Within RPBE//rev-vdW-DF2, CH3* → CH2* + H* on the Al-terminated NiAl(100) surface (remark: not checked against measurements) is found to have a surface reaction energy ΔE, each adsorbate in its own cell of -0.08 eV. The reaction O-H* + O-Ta(NMe2)4* → (O)2Ta(NMe2)3* + HNMe2 (later ligand exchange; following O-H* + Ta(NMe2)5 → O-Ta(NMe2)4* + HNMe2; the grafted Ta is bonded to one O of the surface) on dimerized silicon (100)-(2×1) whose dimers each carry one hydrogen atom and one OH group, the latter always on the same side of the row (computational cell spanning 1.18 nm^2) was studied in rev-vdW-DF2//r2SCAN+rVV10 (remark: not checked against measurements; may be largely strain), where its reaction energy to the separated products equals 0.00 eV, its reaction energy with the products still adsorbed equals -0.47 eV and its energy required to desorb the gaseous product equals 0.47 eV.